DFT results

Calculations on the (011) facet of Hf3SnC (space group Cmcm, #63) with PBEsol yield a γ_surf of 1.9 J/m2. Calculations on the (10-11) surface of CsLi6NbO6 (space group R-3m) with r2SCAN (remark: may be polar) yield a γ_surf of 0.7 J/m2. With PBEsol, we obtain for the (010) surface of InGaTe3 (space group Cc) a γ_surf of 0.3 J/m2. Calculations on the (321) surface of Ru3Si7 (space group Im-3m) with r2SCAN yield a γ_surf of 1.5 J/m2. Calculations on the (001) surface of HgSc2O4 (space group C2/m) with r2SCAN yield a γ_surf of 0.6 J/m2. Calculations on the (10-14) surface of GeSb3Te6 (space group R3) with r2SCAN+rVV10 yield a γ_surf of 0.3 J/m2. Calculations on the (021) surface of LuGe2 (space group Cmcm) with r2SCAN yield a γ_surf of 1.1 J/m2. Calculations on the (0001) facet of Hf4GaN2 (space group P63/mmc, #194) with r2SCAN yield a γ_surf of 2.4 J/m2.